First-principles data

1. Ca5LaN4 (C2/m, no. 12): r2SCAN+SOC (remark: doubtful: it includes the strain energy of another functional's geometry) heat of formation -0.98 eV atom⁻¹